| compound | space group | system | theory | remark | result |
|---|---|---|---|---|---|
| alpha-quartz SiO2 | P3221 | Al on Si's site | DD-RSH-CAM | - | shortest Al–O separation, defect charge +3 1.63 Å; Δr(Al) from the lattice site, q = +3 0.34 Å; shortest Al–O separation, defect charge +1 1.64 Å; Δr(Al) from the lattice site, q = +1 0.12 Å; shortest Al–O separation, defect charge 0 1.67 Å; Δr(Al) from the lattice site, q = 0 0.24 Å |
| TiZrPb2O6 | R3m | point defect Al_Pb, on the 3a site with 9 O neighbours at a mean 2.77 Å | hybrid DFT (HSE06) | - | shortest Al–O separation, defect charge +1 1.80 Å; Δr(Al) from the lattice site, q = +1 1.48 Å; shortest Al–O separation, defect charge 0 1.80 Å; Δr(Al) from the lattice site, q = 0 1.44 Å |
| GaInZnO4 | R3m | point defect Al_i | DD-RSH-CAM | this charge state isn't settled | shortest Al–O separation, defect charge +1 1.78 Å |
| WO3 | P2_1/c | point defect Al_W | DD-RSH-CAM | this charge state isn't settled | shortest Al–O separation, defect charge 0 1.73 Å; Δr(Al) from the lattice site, q = 0 0.52 Å; shortest Al–O separation, defect charge -2 1.87 Å; Δr(Al) from the lattice site, q = -2 0.26 Å; shortest Al–O separation, defect charge -3 1.83 Å; Δr(Al) from the lattice site, q = -3 0.06 Å |
| ZrHfO4 | Cmmm | point defect Al_i | DFT (r2SCAN) | this charge state isn't settled | shortest Al–O separation, defect charge +2 1.80 Å; shortest Al–O separation, defect charge 0 1.79 Å |
| B-Nb2O5 | - | point defect Al_Nb | hybrid DFT (HSE06) | - | shortest Al–O separation, defect charge 0 1.80 Å; Δr(Al) from the lattice site, q = 0 0.19 Å; shortest Al–O separation, defect charge -2 1.85 Å; Δr(Al) from the lattice site, q = -2 0.17 Å |
| tetragonal BaTiO3 | P4mm | interstitial Al | DFT (r2SCAN) | the perfect host is probably unstable at 0 K | shortest Al–O separation, defect charge +3 1.78 Å |
| corundum-type Ga2O3 | - | point defect Al_Ga | DD-RSH-CAM | - | shortest Al–O separation, defect charge +2 1.79 Å; Δr(Al) from the lattice site, q = +2 0.28 Å; shortest Al–O separation, defect charge +1 1.86 Å; Δr(Al) from the lattice site, q = +1 0.20 Å; shortest Al–O separation, defect charge 0 1.88 Å; Δr(Al) from the lattice site, q = 0 0.04 Å |